DFT results

SnSi5C6 (space group C222), N substituting for C (next to 4 Si), 1 in 12 by PET-MAD-S 1.6 (machine-learned potential) -> energy of substitution -1.03 eV
AgCu<sub>2</sub>PS<sub>4</sub> (space group I-42m, No. 121), Cd-on-Cu substitution (Cd<sub>Cu</sub>), 1 in 8 by DFT-r2SCAN -> energy of substitution 1.13 eV
GaAl<sub>5</sub>As<sub>5</sub>Sb (space group Pm, No. 6), Sn-on-As substitution (Sn<sub>As</sub>) (site 5 of 5), 1 in 20 by DFT-PBEsol -> energy of substitution 2.04 eV
A15 V<sub>3</sub>Au, Ag-on-vanadium substitution (Ag<sub>V</sub>), 1 in 24 by DFT-HSE06 -> energy of substitution 1.30 eV
beryllium telluride (space group P4<sub>2</sub>/mnm, No. 136), Bi-on-Te substitution (Bi<sub>Te</sub>), 1 in 16 by SevenNet-l3i5 (machine-learned potential) -> energy of substitution 1.87 eV
IrIn<sub>8</sub>O<sub>8</sub> (space group I4/mmm, No. 139), Cd-on-In substitution (Cd<sub>In</sub>) (site 2 of 2), 1 in 16 by MACE-MPA-0 (machine-learned potential) -> energy of substitution 1.04 eV
Bi2Sb4Se3Te6 (space group P3m1), Ti substituting for Bi (next to 6 Te), 1 in 6 by r²SCAN+rVV10 -> energy of substitution -1.23 eV
monteponite (cadmium oxide), Te-on-Cd substitution (Te<sub>Cd</sub>), 1 in 16 by PET-MAD-S 1.6 (machine-learned potential) -> energy of substitution 2.23 eV
ordered Sn<sub>0.375</sub>Ge<sub>0.375</sub>Si<sub>0.25</sub> (space group Pmm2, No. 25), Pb-on-Sn substitution (Pb<sub>Sn</sub>) (next to 4 Si), 1 in 12 by PET-OMat-S (machine-learned potential) -> energy of substitution 0.63 eV
Sc<sub>4</sub>InS<sub>2</sub> (space group P2<sub>1</sub>/m, No. 11), I-on-S substitution (I<sub>S</sub>), 1 in 8 by DFT (LDA) (remark: doubtful: it includes the strain energy of another functional's geometry) -> energy of substitution 3.28 eV
ditungsten boride (space group I4/mcm, No. 140), Ir-on-W substitution (Ir<sub>W</sub>), 1 in 16 by DFT-HSE06 -> energy of substitution 0.17 eV
LaPtAs (space group P6<sub>3</sub>/mmc, No. 194), Ge-on-As substitution (Ge<sub>As</sub>), 1 in 12 by vdW-DF-cx (remark: doubtful: it includes the strain energy of another functional's geometry) -> energy of substitution 0.55 eV
tetragonal lead titanate (space group P4mm, No. 99), As-on-O substitution (As<sub>O</sub>) (1-fold site), 1 in 18 by OFR2 (remark: doubtful: it includes the strain energy of another functional's geometry) -> energy of substitution 5.99 eV
Y<sub>2</sub>Sc<sub>6</sub>O (space group Fm-3m, No. 225), N-on-O substitution (N<sub>O</sub>), 1 in 4 by DFT-PBEsol -> energy of substitution 2.34 eV
tetragonal tungsten trioxide (space group P4/ncc, No. 130), Ir-on-W substitution (Ir<sub>W</sub>), 1 in 8 by DFT-PBEsol (remark: doubtful) -> energy of substitution 7.26 eV
SrLaAsSe (space group R3m, No. 160), Br-on-Se substitution (Br<sub>Se</sub>), 1 in 7 by DFT-PBEsol (remark: doubtful) -> energy of substitution 0.05 eV